Relaxed structures from a DFT study of Ce on Ge's site in GeSi3 (P-4m2)

They can include metastable forms and reference structures, such as a clean host or a free molecule. Learned potentials proposed many of the starting structures, and made any amorphous part.

A periodic cell (CeGe11Si36, charge +2, net moment 2 μB), relaxed in HSE06 with forces of up to 0.16 eV/Å left:
48
Lattice="-3.8855 -7.7711 -5.4926 3.8855 -7.7711 5.4926 -7.7711 3.8855 5.4926" pbc="T T T"
Ce -3.877 -7.545 -4.325
Si -5.913 -5.718 -2.679
Si -1.981 -7.777 -1.458
Si -2.004 -11.712 -1.448
Si -5.783 -7.768 -1.446
Si -1.954 -3.816 -1.37
Si -5.939 -3.809 -1.331
Ge -3.879 -7.784 -0.012
Ge -7.957 -3.877 -0.002
Ge -3.921 -3.885 -0.005
Si -7.785 -5.851 1.333
Si -7.793 -1.918 1.341
Si -3.883 -1.936 1.346
Si 0.009 -9.835 1.39
Si -3.88 -9.731 1.373
Si 0.007 -5.942 1.378
Si -3.876 -5.832 1.361
Si -0.007 -2.51 1.538
Si -0.003 -12.612 1.918
Si -5.844 -9.752 2.674
Si -1.949 -9.722 2.723
Si -9.695 -5.883 2.726
Si -5.832 -5.836 2.672
Si -1.934 -5.823 2.707
Si -5.838 -1.969 2.674
Si -1.975 -1.989 2.736
Si -9.642 -1.839 2.798
Si -6.055 -11.662 4.045
Si -5.745 -7.796 3.963
Si -1.873 -7.767 4.034
Si -5.823 -3.908 4.02
Si -5.805 -0.021 3.975
Si 2.187 -7.769 4.073
Si -1.941 -3.918 4.096
Ge -7.737 -7.85 5.254
Ge -3.843 -7.781 5.414
Ge 0.122 -7.773 5.424
Ge -7.759 -3.964 5.434
Ge -7.731 -0.194 5.355
Ge -3.898 -0.006 5.405
Ge -3.909 -3.899 5.457
Ge -0.003 -3.891 5.488
Si -3.879 -5.859 6.815
Si -0.005 -5.839 6.849
Si -3.881 -1.939 6.812
Si -5.777 -5.815 8.21
Si -1.97 -5.82 8.193
Si -5.802 -1.983 8.185

A periodic cell (CeGe11Si36, charge +1, net moment 1 μB), relaxed in HSE06:
48
Lattice="-3.8855 -7.7711 -5.4926 3.8855 -7.7711 5.4926 -7.7711 3.8855 5.4926" pbc="T T T"
Ce -3.843 -7.718 -4.504
Si -5.887 -5.761 -2.718
Si -1.977 -7.77 -1.459
Si -1.989 -11.714 -1.432
Si -5.783 -7.768 -1.429
Si -5.848 -3.834 -1.372
Si -1.961 -3.824 -1.41
Ge -7.848 -3.872 -0.054
Ge -3.869 -7.778 -0.003
Ge -3.881 -3.884 -0.004
Si -7.764 -5.831 1.325
Si -7.773 -1.925 1.334
Si -3.888 -1.923 1.337
Si -3.887 -9.718 1.385
Si 0.005 -9.697 1.372
Si 0.012 -5.88 1.375
Si -3.877 -5.823 1.373
Si -0.014 -2.601 1.648
Si 0 -12.84 1.741
Si -5.829 -9.752 2.715
Si -1.943 -9.708 2.717
Si -9.674 -5.886 2.738
Si -5.831 -5.823 2.695
Si -1.937 -5.828 2.719
Si -5.827 -1.945 2.685
Si -1.997 -1.992 2.762
Si -9.656 -1.867 2.761
Si -5.779 -7.782 3.995
Si -5.814 -3.882 4.035
Si -5.777 0.007 3.987
Si -5.977 -11.647 4.101
Si -1.929 -7.77 4.058
Si 2.109 -7.78 4.133
Si -1.963 -3.925 4.115
Ge -7.756 -7.668 5.307
Ge -7.738 -0.138 5.326
Ge -3.882 -7.755 5.446
Ge 0.054 -7.765 5.404
Ge -7.76 -3.894 5.429
Ge -3.884 -0.017 5.441
Ge -3.911 -3.902 5.495
Ge -0.008 -3.884 5.493
Si -0.015 -5.846 6.844
Si -3.885 -5.849 6.872
Si -3.881 -1.945 6.861
Si -5.815 -5.781 8.221
Si -1.941 -5.783 8.217
Si -5.815 -2.003 8.222

A periodic cell (CeGe11Si36, net moment 2 μB), relaxed in HSE06 with forces of up to 0.22 eV/Å left:
48
Lattice="-3.8855 -7.7711 -5.4926 3.8855 -7.7711 5.4926 -7.7711 3.8855 5.4926" pbc="T T T"
Ce -3.781 -7.423 -4.579
Si -5.901 -5.78 -2.705
Si -1.993 -11.732 -1.455
Si -5.801 -7.797 -1.451
Si -1.958 -7.799 -1.463
Si -5.878 -3.843 -1.373
Si -1.936 -3.822 -1.389
Ge -3.87 -7.776 -0.038
Ge -7.866 -3.894 -0.036
Ge -3.894 -3.9 -0.013
Si -3.869 -9.72 1.339
Si -7.788 -5.851 1.348
Si -7.789 -1.942 1.345
Si -3.892 -1.942 1.344
Si 0.01 -9.818 1.364
Si 0.003 -5.928 1.351
Si -3.882 -5.841 1.37
Si -0.006 -2.369 1.489
Si 0.01 -12.521 2.044
Si -5.804 -9.748 2.666
Si -1.945 -9.726 2.704
Si -9.708 -5.904 2.733
Si -5.836 -5.841 2.688
Si -1.936 -5.846 2.708
Si -5.836 -1.964 2.686
Si -1.968 -2.006 2.728
Si -9.636 -1.874 2.807
Si -5.952 -11.639 4.042
Si -5.79 -7.804 3.986
Si -5.822 -3.907 4.034
Si -5.813 -0.015 4.003
Si -1.937 -7.785 4.052
Si 2.104 -7.774 4.132
Si -1.966 -3.927 4.087
Ge -7.765 -7.848 5.309
Ge -3.893 -7.777 5.446
Ge 0.046 -7.79 5.398
Ge -7.765 -3.961 5.439
Ge -7.742 -0.155 5.397
Ge -3.895 -0.02 5.433
Ge -3.906 -3.916 5.481
Ge -0.011 -3.904 5.471
Si -0.014 -5.864 6.834
Si -3.888 -1.954 6.848
Si -3.896 -5.86 6.869
Si -5.821 -5.788 8.233
Si -1.943 -5.811 8.207
Si -5.836 -2.019 8.2

A periodic cell (CeGe11Si36, charge -1, net moment 1 μB), relaxed in HSE06 with forces of up to 0.13 eV/Å left:
48
Lattice="-3.8855 -7.7711 -5.4926 3.8855 -7.7711 5.4926 -7.7711 3.8855 5.4926" pbc="T T T"
Ce -3.779 -7.212 -4.702
Si -1.959 -9.808 -2.762
Si -5.886 -5.809 -2.709
Si -1.964 -11.739 -1.453
Si -1.944 -7.821 -1.468
Si -5.809 -7.813 -1.449
Si -5.87 -3.876 -1.367
Si -1.947 -3.844 -1.386
Ge -3.863 -7.783 -0.046
Ge -7.868 -3.897 -0.033
Ge -3.897 -3.9 0.013
Si -3.857 -9.721 1.34
Si -0.004 -5.912 1.332
Si 0.009 -9.817 1.365
Si -7.799 -5.853 1.361
Si -3.885 -5.855 1.38
Si 0.009 -2.169 1.395
Si -7.782 -1.953 1.36
Si -3.864 -1.935 1.367
Si 0.023 -12.392 2.203
Si -5.789 -9.75 2.668
Si -1.937 -9.743 2.722
Si -1.933 -5.86 2.716
Si -5.843 -5.847 2.696
Si -5.819 -1.956 2.695
Si -1.921 -2.019 2.73
Si -9.637 -1.904 2.81
Si -5.941 -11.656 4.019
Si -5.803 -7.809 4
Si -5.833 -3.906 4.035
Si -5.831 -0.019 4.037
Si -1.929 -7.797 4.063
Si 2.102 -7.789 4.089
Si -1.966 -3.935 4.084
Ge -7.762 -7.867 5.363
Ge 0.068 -7.796 5.397
Ge -7.776 -3.967 5.446
Ge -3.894 -0.029 5.449
Ge -3.891 -7.788 5.452
Ge -3.908 -3.928 5.475
Ge 0.002 -3.909 5.466
Ge -7.759 -0.1 5.452
Si -0.009 -5.87 6.838
Si -3.905 -5.864 6.873
Si -3.886 -1.97 6.857
Si -5.832 -5.812 8.23
Si -1.943 -5.834 8.206
Si -5.849 -2.02 8.193

A periodic cell (CeGe11Si36, charge -2, net moment 2 μB), relaxed in HSE06 with forces of up to 0.11 eV/Å left:
48
Lattice="-3.8855 -7.7711 -5.4926 3.8855 -7.7711 5.4926 -7.7711 3.8855 5.4926" pbc="T T T"
Si -1.985 -9.697 -2.767
Si -5.745 -5.808 -2.694
Si -1.972 -5.831 -2.737
Si -1.926 -11.63 -1.431
Si -5.787 -7.775 -1.373
Si -1.919 -7.772 -1.418
Si -1.901 -3.9 -1.41
Si -5.747 -3.891 -1.34
Ge -0.003 -11.777 0.018
Ge -3.835 -11.666 0.032
Ge -3.834 -7.773 0.032
Ge -3.801 -3.883 0.047
Ge -7.725 -7.765 0.05
Ge -7.606 -3.868 0.126
Si -0.014 -9.783 1.345
Si -0.03 -5.77 1.329
Si 0.008 -13.783 1.37
Si -3.851 -9.721 1.432
Si -3.852 -5.835 1.441
Si -0.024 -1.765 1.35
Si -7.738 -5.835 1.476
Si -3.831 -1.968 1.479
Si -7.745 -1.921 1.489
Si 1.909 -9.81 2.699
Si 1.881 -5.722 2.682
Si -5.75 -9.751 2.832
Si -1.902 -9.746 2.786
Si -5.788 -5.849 2.814
Si -1.905 -5.821 2.791
Si -1.872 -1.971 2.802
Si -5.787 -1.926 2.811
Si 0.725 -7.779 3.219
Si -1.83 -7.782 4.114
Si -5.799 -3.883 4.13
Si -5.787 0.03 4.127
Si -5.604 -11.658 4.22
Si -5.794 -7.793 4.152
Si -1.924 -3.896 4.155
Ge -3.819 -7.77 5.541
Ge -7.763 -3.89 5.502
Ge -7.755 0.117 5.505
Ge 0.099 -7.786 5.604
Ge -3.865 -3.895 5.567
Si -3.841 -5.832 6.964
Si 0.069 -5.814 6.955
Si -3.85 -1.94 6.962
Si -1.856 -5.774 8.305
Ce -4.5 -3.85 10.059

A periodic cell (CeGe11Si36, charge -4, net moment 2 μB), relaxed in HSE06 with forces of up to 0.10 eV/Å left:
48
Lattice="-3.8855 -7.7711 -5.4926 3.8855 -7.7711 5.4926 -7.7711 3.8855 5.4926" pbc="T T T"
Si -1.94 -9.726 -2.72
Si -5.738 -5.796 -2.719
Si -1.955 -5.835 -2.711
Si -1.894 -11.669 -1.42
Si -5.771 -7.77 -1.425
Si -1.891 -7.78 -1.424
Si -1.889 -3.905 -1.396
Si -5.792 -3.895 -1.336
Ge -3.835 -11.684 0.01
Ge -7.693 -7.777 0.018
Ge -3.824 -7.775 0.003
Ge 0.015 -7.802 0.041
Ge -3.82 -3.89 0.036
Ge -7.701 -3.864 0.088
Si 0.012 -9.825 1.345
Si 0.017 -5.781 1.34
Si 0.038 -13.801 1.392
Si -3.839 -9.723 1.398
Si -7.74 -5.842 1.444
Si -3.852 -5.84 1.426
Si 0.052 -1.776 1.38
Si -3.832 -1.995 1.492
Si -7.75 -1.918 1.471
Si -5.743 -9.751 2.788
Si -1.898 -9.773 2.754
Si -5.792 -5.857 2.796
Si -1.894 -5.829 2.769
Si -1.839 -1.991 2.781
Si -5.794 -1.942 2.814
Si 0.741 -7.788 3.207
Si -5.791 -7.807 4.119
Si -1.827 -7.806 4.071
Si -5.805 -3.897 4.129
Si -1.937 -3.913 4.139
Si -5.778 0.036 4.112
Si -5.753 -11.626 4.201
Ce 3.102 -7.818 4.7
Ge -7.749 -7.928 5.514
Ge -3.814 -7.767 5.508
Ge -7.736 0.11 5.519
Ge 0.067 -7.823 5.606
Ge -3.866 -3.911 5.577
Si 0.058 -5.836 6.936
Si -3.844 -1.937 6.949
Si -3.851 -5.849 6.967
Si -5.846 -5.951 8.212
Si -5.83 -1.862 8.198
Si -1.868 -5.755 8.302

A periodic cell (CeGe11Si36, charge -3, net moment 1 μB), relaxed in HSE06 with forces of up to 0.12 eV/Å left:
48
Lattice="-3.8855 -7.7711 -5.4926 3.8855 -7.7711 5.4926 -7.7711 3.8855 5.4926" pbc="T T T"
Si -2.001 -9.677 -2.767
Si -1.995 -5.852 -2.753
Si -5.743 -5.803 -2.711
Si -1.932 -11.608 -1.444
Si -5.793 -7.77 -1.384
Si -1.907 -7.767 -1.418
Si -1.911 -3.926 -1.431
Si -5.751 -3.893 -1.347
Ge -0.015 -11.785 0.011
Ge -3.836 -11.662 0.029
Ge -7.732 -7.764 0.044
Ge -3.834 -7.77 0.028
Ge 0.019 -7.77 0.03
Ge -3.803 -3.886 0.043
Ge -0.002 -3.745 0.008
Ge -7.614 -3.864 0.123
Si -0.008 -13.817 1.327
Si -0.006 -9.804 1.339
Si -0.014 -5.741 1.33
Si -0.033 -1.721 1.329
Si -3.86 -9.723 1.433
Si -3.858 -5.832 1.442
Si -7.752 -5.833 1.476
Si -3.837 -1.968 1.474
Si -7.756 -1.913 1.484
Si 1.916 -9.839 2.712
Si 1.889 -5.704 2.711
Si -5.761 -9.754 2.836
Si -1.899 -9.758 2.771
Si -5.796 -5.847 2.815
Si -1.901 -5.809 2.783
Si -1.872 -1.972 2.795
Si -5.794 -1.927 2.809
Si 0.735 -7.79 3.153
Si -1.788 -7.785 4.086
Si -5.8 -3.879 4.132
Si -5.802 0.037 4.12
Si -5.636 -11.656 4.24
Si -5.8 -7.795 4.15
Si -1.929 -3.893 4.155
Ge -3.8 -7.762 5.522
Ge 0.14 -7.786 5.588
Ge -3.869 -3.893 5.582
Si -3.852 -5.841 6.968
Si 0.059 -5.815 6.95
Si -3.861 -1.926 6.968
Si -1.868 -5.761 8.307
Ce -4.55 -3.88 9.979

A periodic cell (CeGe11Si36), relaxed in HSE06 with forces of up to 0.18 eV/Å left:
48
Lattice="-3.8855 -7.7711 -5.4926 3.8855 -7.7711 5.4926 -7.7711 3.8855 5.4926" pbc="T T T"
Ce -3.731 -7.251 -4.658
Si -5.886 -5.815 -2.718
Si -1.973 -11.742 -1.454
Si -1.966 -7.826 -1.46
Si -5.807 -7.816 -1.448
Si -5.892 -3.874 -1.381
Si -1.969 -3.853 -1.394
Ge -3.878 -7.791 -0.032
Ge -7.904 -3.905 -0.036
Ge -3.921 -3.907 0.011
Si -3.865 -9.737 1.344
Si 0.005 -5.918 1.338
Si -7.786 -1.952 1.339
Si 0.015 -9.834 1.368
Si -7.8 -5.858 1.355
Si -3.89 -5.859 1.38
Si 0 -2.152 1.38
Si -3.885 -1.939 1.357
Si 0.02 -12.414 2.189
Si -5.807 -9.754 2.663
Si -1.938 -9.743 2.711
Si -9.729 -5.912 2.721
Si -5.849 -5.85 2.695
Si -1.931 -5.859 2.703
Si -5.835 -1.962 2.692
Si -1.944 -2.005 2.715
Si -9.639 -1.915 2.798
Si -6.002 -11.652 4.036
Si -5.782 -7.817 3.992
Si -1.907 -7.796 4.049
Si -5.835 -3.909 4.03
Si -5.842 -0.022 4.025
Si 2.159 -7.781 4.13
Si -1.956 -3.934 4.07
Ge -7.75 -7.912 5.344
Ge -3.87 -7.785 5.44
Ge 0.083 -7.791 5.409
Ge -7.778 -3.971 5.437
Ge -7.769 -0.106 5.435
Ge -3.907 -0.021 5.432
Ge -3.903 -3.922 5.459
Ge -0.001 -3.913 5.463
Si -0.018 -5.862 6.84
Si -3.887 -1.964 6.836
Si -3.902 -5.861 6.859
Si -5.815 -5.806 8.24
Si -1.96 -5.832 8.212
Si -5.828 -2.025 8.196

A periodic cell (CeGe11Si36, net moment 2 μB), relaxed in HSE06 with forces of up to 0.15 eV/Å left:
48
Lattice="-3.8855 -7.7711 -5.4926 3.8855 -7.7711 5.4926 -7.7711 3.8855 5.4926" pbc="T T T"
Ce -3.651 -7.404 -4.584
Si -5.904 -5.809 -2.733
Si -1.953 -7.787 -1.454
Si -1.98 -11.725 -1.445
Si -5.816 -7.798 -1.445
Si -5.881 -3.87 -1.395
Si -1.943 -3.825 -1.385
Ge -7.871 -3.895 -0.053
Ge -3.876 -7.784 -0.044
Ge -3.908 -3.903 -0.016
Si -3.869 -9.724 1.337
Si -7.798 -5.85 1.34
Si -7.788 -1.946 1.339
Si -3.897 -1.94 1.336
Si 0.013 -9.81 1.37
Si 0.011 -5.911 1.353
Si -3.887 -5.847 1.363
Si -0.016 -2.349 1.518
Si 0.009 -12.516 2.085
Si -5.802 -9.745 2.661
Si -1.947 -9.732 2.707
Si -9.703 -5.894 2.745
Si -5.846 -5.843 2.68
Si -1.939 -5.844 2.7
Si -5.835 -1.967 2.683
Si -1.985 -1.999 2.734
Si 1.951 -9.665 2.758
Si -9.623 -1.868 2.812
Si -5.948 -11.652 4.003
Si -5.796 -7.804 3.986
Si -1.935 -7.785 4.046
Si -5.836 -3.91 4.028
Si -5.819 -0.018 4.001
Si -1.976 -3.928 4.083
Si 2.126 -7.772 4.168
Ge -7.756 -7.855 5.334
Ge -3.894 -7.781 5.439
Ge 0.048 -7.787 5.39
Ge -7.744 -0.122 5.407
Ge -3.907 -0.03 5.439
Ge -7.764 -3.955 5.452
Ge -3.919 -3.92 5.474
Ge -0.015 -3.902 5.46
Si -0.025 -5.866 6.821
Si -3.913 -5.864 6.863
Si -3.893 -1.964 6.853
Si -1.952 -5.827 8.186
Si -5.832 -2.019 8.218

A periodic cell (CeGe11Si36, charge +2), relaxed in HSE06 with forces of up to 0.13 eV/Å left:
48
Lattice="-3.8855 -7.7711 -5.4926 3.8855 -7.7711 5.4926 -7.7711 3.8855 5.4926" pbc="T T T"
Ce -3.861 -7.655 -4.382
Si -5.906 -5.756 -2.695
Si -1.975 -11.716 -1.417
Si -5.791 -7.777 -1.433
Si -1.973 -7.774 -1.441
Si -5.921 -3.831 -1.363
Si -1.983 -3.828 -1.395
Ge -3.88 -7.781 -0.007
Ge -7.941 -3.875 -0.021
Ge -3.927 -3.892 -0.006
Si -7.786 -5.845 1.329
Si -7.788 -1.917 1.331
Si -3.885 -1.939 1.339
Si -3.884 -9.726 1.378
Si 0.009 -9.743 1.365
Si 0.012 -5.876 1.373
Si -3.88 -5.831 1.37
Si -0.007 -2.598 1.665
Si 0 -12.74 1.868
Si -5.849 -9.736 2.677
Si -1.941 -9.723 2.708
Si -5.838 -5.83 2.679
Si -1.932 -5.827 2.709
Si -5.837 -1.958 2.671
Si -9.672 -5.889 2.756
Si -1.998 -1.999 2.758
Si -9.64 -1.869 2.789
Si -6.032 -11.661 4.018
Si -5.761 -7.787 3.978
Si -1.871 -7.776 4.029
Si -5.823 -3.894 4.02
Si -5.803 -0.009 3.974
Si 2.169 -7.775 4.054
Si -1.956 -3.93 4.108
Ge -7.726 -7.752 5.312
Ge -7.748 -0.119 5.335
Ge -3.841 -7.774 5.407
Ge 0.121 -7.772 5.423
Ge -7.751 -3.904 5.439
Ge -3.904 -0.008 5.414
Ge -3.918 -3.902 5.468
Ge -0.005 -3.885 5.485
Si -3.887 -5.864 6.821
Si -0.001 -5.836 6.84
Si -3.887 -1.937 6.817
Si -5.795 -5.816 8.197
Si -1.963 -5.823 8.177
Si -5.8 -1.971 8.195

A periodic cell (CeGe11Si36, charge +2, net moment 2 μB), relaxed in DD-RSH-CAM with forces of up to 0.13 eV/Å left:
48
Lattice="-3.8855 -7.7711 -5.4926 3.8855 -7.7711 5.4926 -7.7711 3.8855 5.4926" pbc="T T T"
Ce -3.876 -7.544 -4.317
Si -5.916 -5.717 -2.68
Si -2.003 -11.709 -1.452
Si -5.783 -7.767 -1.454
Si -1.98 -7.772 -1.465
Si -1.958 -3.813 -1.378
Si -5.946 -3.81 -1.335
Ge -3.879 -7.787 -0.013
Ge -7.967 -3.879 -0.003
Ge -3.924 -3.886 -0.008
Si -7.783 -5.853 1.335
Si -7.794 -1.919 1.343
Si -3.885 -1.937 1.347
Si 0.01 -9.84 1.397
Si -3.88 -9.731 1.381
Si 0.009 -5.942 1.382
Si -3.875 -5.833 1.362
Si -0.006 -2.527 1.556
Si -0.005 -12.589 1.939
Si -5.845 -9.757 2.676
Si -1.948 -9.721 2.724
Si -9.691 -5.879 2.724
Si -5.83 -5.837 2.668
Si -1.934 -5.821 2.705
Si -5.839 -1.972 2.67
Si -1.978 -1.986 2.733
Si -9.64 -1.836 2.794
Si -6.07 -11.663 4.047
Si -5.745 -7.797 3.955
Si -1.868 -7.765 4.028
Si -5.824 -3.91 4.014
Si -5.803 -0.022 3.964
Si 2.201 -7.765 4.077
Si -1.939 -3.916 4.091
Ge -7.733 -7.858 5.253
Ge -7.73 -0.195 5.348
Ge -3.841 -7.781 5.411
Ge 0.128 -7.772 5.423
Ge -7.757 -3.968 5.436
Ge -3.899 -0.009 5.403
Ge -3.91 -3.899 5.455
Ge -0.002 -3.892 5.49
Si -3.88 -5.861 6.819
Si -3.882 -1.94 6.817
Si -0.008 -5.841 6.856
Si -5.776 -5.807 8.212
Si -1.973 -5.818 8.194
Si -5.801 -1.983 8.188

A periodic cell (CeGe11Si36, charge +1, net moment 1 μB), relaxed in DD-RSH-CAM:
48
Lattice="-3.8855 -7.7711 -5.4926 3.8855 -7.7711 5.4926 -7.7711 3.8855 5.4926" pbc="T T T"
Ce -3.843 -7.716 -4.488
Si -5.889 -5.761 -2.72
Si -1.976 -7.769 -1.467
Si -1.991 -11.717 -1.435
Si -5.782 -7.767 -1.436
Si -5.853 -3.834 -1.374
Si -1.962 -3.822 -1.415
Ge -7.858 -3.873 -0.054
Ge -3.867 -7.779 -0.004
Ge -3.882 -3.885 -0.004
Si -7.767 -5.831 1.331
Si -7.773 -1.926 1.338
Si -3.887 -1.922 1.34
Si -3.886 -9.717 1.392
Si 0.006 -9.695 1.376
Si 0.012 -5.882 1.38
Si -3.877 -5.824 1.379
Si -0.016 -2.615 1.656
Si -0.002 -12.821 1.752
Si -5.83 -9.753 2.714
Si -1.942 -9.709 2.719
Si -9.677 -5.888 2.738
Si -5.832 -5.823 2.693
Si -1.937 -5.828 2.72
Si -5.826 -1.946 2.682
Si -1.998 -1.991 2.763
Si -9.657 -1.867 2.759
Si -5.776 -7.782 3.986
Si -5.813 -3.881 4.027
Si -5.772 0.007 3.978
Si -5.988 -11.646 4.095
Si -1.925 -7.77 4.053
Si 2.121 -7.781 4.131
Si -1.964 -3.925 4.112
Ge -7.754 -7.665 5.301
Ge -7.734 -0.143 5.32
Ge -3.88 -7.757 5.444
Ge 0.062 -7.765 5.401
Ge -7.759 -3.894 5.427
Ge -3.882 -0.017 5.442
Ge -3.913 -3.901 5.496
Ge -0.01 -3.884 5.496
Si -0.017 -5.849 6.85
Si -3.886 -5.85 6.876
Si -3.883 -1.943 6.866
Si -5.814 -5.78 8.222
Si -1.943 -5.783 8.216
Si -5.815 -2.006 8.224

A periodic cell (CeGe11Si36, net moment 2 μB), relaxed in DD-RSH-CAM:
48
Lattice="-3.8855 -7.7711 -5.4926 3.8855 -7.7711 5.4926 -7.7711 3.8855 5.4926" pbc="T T T"
Ce -3.755 -7.43 -4.555
Si -5.902 -5.783 -2.718
Si -1.989 -11.723 -1.462
Si -5.8 -7.789 -1.451
Si -1.962 -7.789 -1.468
Si -5.884 -3.854 -1.377
Si -1.943 -3.823 -1.389
Ge -3.87 -7.786 -0.031
Ge -7.881 -3.885 -0.039
Ge -3.901 -3.898 -0.009
Si -7.786 -5.847 1.342
Si -7.788 -1.935 1.347
Si -3.892 -1.934 1.341
Si 0.01 -9.815 1.364
Si -3.868 -9.727 1.356
Si 0.005 -5.931 1.356
Si -3.883 -5.843 1.37
Si -0.007 -2.4 1.517
Si 0.008 -12.508 2.064
Si -5.808 -9.751 2.673
Si -1.939 -9.73 2.711
Si -9.7 -5.891 2.731
Si -5.839 -5.841 2.683
Si -1.937 -5.84 2.706
Si -5.832 -1.961 2.682
Si -1.975 -1.992 2.728
Si -9.637 -1.867 2.802
Si -5.973 -11.647 4.037
Si -5.79 -7.802 3.98
Si -1.929 -7.781 4.044
Si -5.828 -3.905 4.022
Si -5.81 -0.015 3.996
Si 2.131 -7.782 4.132
Si -1.965 -3.92 4.078
Ge -7.763 -7.858 5.314
Ge -3.888 -7.775 5.438
Ge 0.061 -7.783 5.388
Ge -7.767 -3.963 5.437
Ge -7.742 -0.159 5.39
Ge -3.896 -0.028 5.437
Ge -3.91 -3.917 5.472
Ge -0.008 -3.901 5.468
Si -0.022 -5.863 6.835
Si -3.903 -5.861 6.867
Si -3.89 -1.963 6.855
Si -5.822 -5.791 8.234
Si -1.952 -5.816 8.203
Si -5.833 -2.019 8.209

A periodic cell (CeGe11Si36, charge -1, net moment 1 μB), relaxed in DD-RSH-CAM with forces of up to 0.18 eV/Å left:
48
Lattice="-3.8855 -7.7711 -5.4926 3.8855 -7.7711 5.4926 -7.7711 3.8855 5.4926" pbc="T T T"
Ce -3.776 -7.236 -4.677
Si -1.962 -9.808 -2.765
Si -5.884 -5.799 -2.708
Si -1.966 -11.74 -1.459
Si -5.803 -7.811 -1.461
Si -1.949 -7.819 -1.48
Si -5.874 -3.869 -1.365
Si -1.95 -3.833 -1.385
Ge -3.862 -7.78 -0.046
Ge -7.878 -3.898 -0.034
Ge -3.9 -3.9 0.02
Si -3.857 -9.718 1.346
Si -0.003 -5.92 1.34
Si 0.007 -9.812 1.365
Si -7.8 -5.854 1.365
Si -3.885 -5.855 1.389
Si 0.009 -2.192 1.396
Si -7.789 -1.953 1.363
Si -3.865 -1.931 1.371
Si 0.023 -12.375 2.213
Si -5.79 -9.752 2.67
Si -1.936 -9.739 2.723
Si -1.932 -5.86 2.718
Si -5.845 -5.849 2.697
Si -5.823 -1.958 2.692
Si -1.92 -2.018 2.727
Si -9.639 -1.893 2.816
Si -5.953 -11.66 4.012
Si -5.805 -7.811 3.996
Si -5.833 -3.906 4.027
Si -5.826 -0.021 4.028
Si -1.926 -7.796 4.062
Si 2.12 -7.792 4.089
Si -1.966 -3.933 4.078
Ge -7.765 -7.872 5.365
Ge 0.078 -7.796 5.391
Ge -7.779 -3.967 5.44
Ge -7.756 -0.116 5.444
Ge -3.889 -0.027 5.446
Ge -3.892 -7.788 5.452
Ge -3.908 -3.927 5.475
Ge 0.002 -3.907 5.467
Si -0.004 -5.871 6.838
Si -3.905 -5.864 6.877
Si -3.886 -1.968 6.861
Si -5.834 -5.807 8.228
Si -1.94 -5.837 8.203
Si -5.846 -2.023 8.196

A periodic cell (CeGe11Si36, charge -2, net moment 2 μB), relaxed in DD-RSH-CAM with forces of up to 0.13 eV/Å left:
48
Lattice="-3.8855 -7.7711 -5.4926 3.8855 -7.7711 5.4926 -7.7711 3.8855 5.4926" pbc="T T T"
Si -1.984 -9.697 -2.766
Si -5.744 -5.81 -2.695
Si -1.974 -5.829 -2.736
Si -1.924 -11.631 -1.436
Si -5.789 -7.776 -1.379
Si -1.924 -7.771 -1.424
Si -1.898 -3.897 -1.415
Si -5.743 -3.893 -1.347
Ge 0.001 -11.789 0.015
Ge -3.834 -11.666 0.032
Ge -3.837 -7.773 0.034
Ge 0.003 -7.775 0.007
Ge -3.798 -3.882 0.047
Ge -7.724 -7.771 0.052
Ge -7.588 -3.867 0.14
Si -0.021 -9.787 1.343
Si -0.037 -5.765 1.327
Si 0.009 -13.795 1.373
Si -3.857 -9.722 1.439
Si -3.853 -5.834 1.444
Si -0.021 -1.755 1.354
Si -7.738 -5.841 1.484
Si -3.828 -1.966 1.483
Si -7.746 -1.914 1.498
Si 1.898 -9.811 2.698
Si 1.873 -5.719 2.679
Si -5.755 -9.755 2.84
Si -1.905 -9.746 2.786
Si -5.786 -5.849 2.814
Si -1.908 -5.82 2.793
Si -1.869 -1.971 2.802
Si -5.784 -1.926 2.811
Si 0.706 -7.779 3.21
Si -5.791 -7.793 4.145
Si -1.839 -7.782 4.11
Si -5.801 -3.883 4.124
Si -5.782 0.03 4.12
Si -5.58 -11.659 4.224
Si -1.925 -3.895 4.152
Ge -3.822 -7.764 5.544
Ge -7.749 0.128 5.503
Ge 0.098 -7.785 5.601
Ge -3.867 -3.895 5.568
Si -3.846 -5.828 6.975
Si 0.067 -5.815 6.962
Si -3.853 -1.942 6.972
Si -1.858 -5.771 8.31
Ce -4.474 -3.858 10.028

A periodic cell (CeGe11Si36, charge -4, net moment 2 μB), relaxed in DD-RSH-CAM with forces of up to 0.14 eV/Å left:
48
Lattice="-3.8855 -7.7711 -5.4926 3.8855 -7.7711 5.4926 -7.7711 3.8855 5.4926" pbc="T T T"
Si -1.937 -9.73 -2.716
Si -5.736 -5.798 -2.72
Si -1.955 -5.829 -2.707
Si -1.894 -11.676 -1.423
Si -5.771 -7.771 -1.431
Si -1.892 -7.78 -1.43
Si -1.89 -3.896 -1.4
Si -5.791 -3.898 -1.342
Ge -3.835 -11.684 0.011
Ge -7.693 -7.779 0.018
Ge -3.825 -7.774 0.003
Ge 0.013 -7.801 0.04
Ge -3.82 -3.89 0.036
Ge -7.692 -3.862 0.1
Si 0.007 -9.83 1.344
Si 0.012 -5.775 1.339
Si 0.042 -13.814 1.397
Si -3.841 -9.722 1.403
Si -3.851 -5.84 1.429
Si 0.056 -1.767 1.388
Si -7.738 -5.847 1.451
Si -3.83 -1.994 1.494
Si -7.75 -1.911 1.479
Si -5.745 -9.758 2.792
Si -1.9 -9.775 2.755
Si -5.789 -5.858 2.796
Si -1.896 -5.828 2.77
Si -1.837 -1.991 2.78
Si -5.792 -1.94 2.813
Si 0.723 -7.787 3.196
Si -5.79 -7.809 4.111
Si -1.837 -7.806 4.066
Si -5.806 -3.896 4.123
Si -1.937 -3.912 4.135
Si -5.775 0.038 4.103
Si -5.744 -11.626 4.21
Ce 3.113 -7.822 4.695
Ge -7.746 -7.941 5.515
Ge -3.818 -7.764 5.509
Ge -7.732 0.121 5.517
Ge 0.062 -7.822 5.601
Ge -3.867 -3.912 5.576
Si 0.059 -5.837 6.94
Si -3.848 -5.847 6.974
Si -3.845 -1.939 6.953
Si -5.851 -5.944 8.205
Si -5.836 -1.867 8.193
Si -1.865 -5.748 8.305
